Simulation summary

| Crystal | Case | Functional | Remark | Surface excess stress per side of the slab, parallel to the 5.25 Å cell axis (negative if compressive) [N/m] | Surface excess stress per side of the slab, at right angles to the 5.25 Å cell axis (negative if compressive) [N/m] | Magnitude of the excess shear force per unit length per face along the 5.25 Å cell edge [N/m] |
|---|---|---|---|---|---|---|
| a free-standing (011) film of 8 cation layers cut from polar orthorhombic (Pca21) Hf0.5Zr0.5O2 | polar axis c, Hf and Zr in alternate planes, with 3 × (O replaced by 2 F) on each face per 37 Å² cell | r²SCAN+rVV10 | not checked against measurements; includes the effect of the field from its faces' net charge | -1.27 | -1.99 | 0.14 |